Computed values

According to ωB97X-D3(BJ), the gas-phase insertion Nb(CH3)3Cl2 + SiF2 → Nb(SiClF2)(CH3)3Cl has a partial charge on the product's niobium atom (Hirshfeld scheme) of 0.69 e and a partial charge on the product's silicon atom (Hirshfeld scheme) of 0.32 e.